When LiHgI3 (#36) is calculated with r²SCAN+rVV10, the bandgap pressure coefficient αP is -79.4 meV/GPa, the calculated slope of Eg versus the natural logarithm of volume is 1.15 eV, the calculated volume deformation potential of the minimum direct band gap is 1.15 eV and the bulk modulus B is 14.5 GPa. When CuHgSBr (#51) is calculated with r²SCAN+rVV10, the density is 6.65 g/cm^3. Measurements on CuHgSBr (orthorhombic) find a density of 6.58 g/cm³ (295 K, calculated from X-ray cell). We ran r²SCAN+U on Na2NiRhF8 (#65) and found that its E above hull is 66 meV/atom and its density is 3.80 g/cm^3. When Bi11Co2O20 (#1) is calculated with r²SCAN+U, the n(O 2p) per atom summed over filled states is 5.0 and the DOS-weighted average of E − E_VBM over occupied O 2p states is -2.54 eV. When Rb2LiCmCl6 (Fm-3m) is calculated with r²SCAN+rVV10, the E_f is -2.41 eV atom⁻¹. We ran r²SCAN on Ca2AlTiSi2O9F (#1) and found that its electron effective mass m* is 4.30 m0. We ran r²SCAN+rVV10 on TaI5Cl6 (#2) and found that its nearest-neighbour bond length d(Ta–Cl) is 2.34 Å and its dNN(I–I) is 2.72 Å. When SrCaPtAg (#38) is calculated with r²SCAN, the imaginary part of the dielectric constant due to interband transitions at 0.5 eV is 19, the imaginary part of the dielectric constant due to interband transitions at 0.75 eV is 14, the imaginary part of the dielectric constant due to interband transitions at 1 eV is 9.3, the imaginary part of the dielectric constant due to interband transitions at 1.25 eV is 10, the imaginary part of the dielectric constant due to interband transitions at 1.5 eV is 18 and the imaginary part of the dielectric constant due to interband transitions at 2 eV is 14. We ran r²SCAN on ZrIrPtIn (#119) and found that its mean net atomic charge of Zr from Bader analysis is 1.76 e, its mean net atomic charge of Ir from Bader analysis is -1.20 e, its mean net atomic charge of Pt from Bader analysis is -1.13 e and its mean net atomic charge of In from Bader analysis is 0.57 e. When WRu3Si2 (#123) is calculated with r²SCAN, the modulus of rigidity (G) is 144 GPa, the modulus of elasticity is 372 GPa, the Poisson's ratio (μ) is 0.29, the density is 11.5 g/cm^3, the bulk modulus B is 303 GPa and the universal elastic anisotropy (AU) is 0.23. We ran r²SCAN on RhIr3Ge4 (#6) and found that its CIE L* is 73, its colour parameter a* is 3, its CIELAB yellow-blue coordinate b* is -2 and its CIELAB chroma is 4. We ran r²SCAN on PtCu2Au (#225) and found that its CIE L* is 82, its colour parameter a* is 0.00, its CIELAB yellow-blue coordinate b* is 8 and its CIELAB chroma is 8. We ran r²SCAN+rVV10 on Cs2MgCl4 (#62) and found that its me* along c is 0.41 m0, its electron effective mass along b is 0.42 m0 and its conduction-band effective mass along a is 0.44 m0. When PtIn3Ga (#12) is calculated with r²SCAN, the bulk resistivity times mean free path along the axis where the product is largest is 17.2 ×10⁻¹⁶ Ω m². When BaLaMn2O5 (#123) is calculated with r²SCAN+U, the net magnetic moment μ is 0.00 μB/atom. When NaGa(SeO3)2 (Pnma) is calculated with r²SCAN, the hole effective mass along a is 1.0 m0, the effective hole mass along the crystallographic c axis is 5.6 m0 and the effective mass of holes in the b direction is 10 m0. We ran r²SCAN+SOC on Rb3HI2 (#164) and found that its spin splitting of the valence band is 0.00 meV, its valence-band spin-splitting coefficient α is 0.00 eV Å, its spin splitting of the conduction band is 0.00 meV and its conduction band spin splitting parameter αc is 0.00 eV Å. We ran r²SCAN+rVV10 on AgH3F6 (#2) and found that its in-plane conduction-band effective mass is 2.4 m0, its electron effective mass for density of states calculations is 6.8 m0, its effective conduction band density of states (300 K) is 4.4e+20 cm⁻³, its CB1–CB2 separation is 0.89 eV, its effective mass of holes is 4.5 m0 and its effective mass of holes within the layers is 3.0 m0. We ran r²SCAN on CaAgAl4 (#12) and found that its principal component of the electric field gradient at the calcium site is -1.12 ×10²¹ V/m², its electric field gradient asymmetry η at the calcium nucleus is 0.40, its magnitude of e²qQ/h at the Ca site is 1.11 MHz, its highest NQR transition frequency for Ca is 0.233 MHz, its principal component of the electric field gradient at the silver site is -3.43 ×10²¹ V/m² and its electric field gradient asymmetry η at the silver nucleus is 0.14. We ran r²SCAN+U+rVV10 on K2VCl4F2 (#12) and found that its ⟨V_Bader⟩(K) is 20.2 Å³, its ⟨V_Bader⟩(V) is 7.6 Å³, its ⟨V_Bader⟩(Cl) is 29.8 Å³ and its ⟨V_Bader⟩(F) is 16.2 Å³. When ordered TlI0.2Br0.8 (#139) is calculated with r²SCAN+rVV10, the DOS-weighted average of E − E_VBM over occupied Br 4p states is -2.42 eV. We ran r²SCAN+rVV10 on CaScBi2 (#166) and found that its E_f is -0.83 eV atom⁻¹. We ran r²SCAN on Na3Ca2TaO6 (#70) and found that its electron effective mass for density of states calculations is 1.3 m0, its effective conduction band density of states (300 K) is 3.6e+19 cm⁻³, its CB1–CB2 separation is 0.20 eV, its effective mass of holes is 4.5 m0, its hole DOS mass mdh is 7.8 m0 and its VB effective density of states at 300 K is 5.4e+20 cm⁻³. When coulsellite (Na3CaMg3AlF14) is calculated with r²SCAN, the mn* parallel to the (001) plane is 0.56 m0 and the me* along c is 0.57 m0. When Ge3P4 (P-43m) is calculated with HSE06, the calculated E_gap is 0.77 eV. We ran r²SCAN on Dy2B4C (Immm) (remark: metallic, and in good metals electrons carry most of the heat) and found that its ratio of bulk modulus to shear modulus is 1.26, its longitudinal acoustic velocity is 6.69 km s⁻¹, its transverse speed of sound is 4.15 km s⁻¹, its Debye sound velocity vD is 4.58 km s⁻¹, its TD is 603 K and its glass limit of κ_lat is 1.6 W m⁻¹ K⁻¹. When WTe2 (#187) is calculated with r²SCAN+rVV10 shifted to the HSE06 gap, the n(0) is 3.53, the clamped-ion dielectric permittivity ε(∞) is 12.4, the refractive index at 589 nm is 4.42, the zero-frequency electronic birefringence Δn(0) is 0.880, the birefringence Δn at 589 nm is 1.666 and the direct absorption onset at α = 1 μm⁻¹ is 1.45 eV. We ran r²SCAN+rVV10 on Ra2ZnSb2 (#72) and found that its calculated SOC-corrected minimum direct gap is 0.70 eV. We ran r²SCAN on Sc3Mg2Pd4 (#164) and found that its bulk resistivity times mean free path along the axis where the product is largest is 16.0 ×10⁻¹⁶ Ω m². When Tl2CdNiF6 (#225) is calculated with r²SCAN+U, the ⟨V_Bader⟩(Tl) is 25.8 Å³, the ⟨V_Bader⟩(Cd) is 13.4 Å³, the ⟨V_Bader⟩(Ni) is 8.6 Å³ and the ⟨V_Bader⟩(F) is 13.1 Å³. When BSeF (#6) is calculated with r²SCAN+rVV10, the mean net atomic charge of B from Bader analysis is 1.41 e, the mean net atomic charge of Se from Bader analysis is -0.54 e and the mean net atomic charge of F from Bader analysis is -0.87 e. We ran r²SCAN on Sc3Pt2Zn9 (Immm) and found that its imaginary part of the dielectric constant due to interband transitions at 0.5 eV is 82, its imaginary part of the dielectric constant due to interband transitions at 0.75 eV is 56, its imaginary part of the dielectric constant due to interband transitions at 1 eV is 48, its imaginary part of the dielectric constant due to interband transitions at 1.25 eV is 39, its imaginary part of the dielectric constant due to interband transitions at 1.5 eV is 25 and its imaginary part of the dielectric constant due to interband transitions at 2 eV is 17.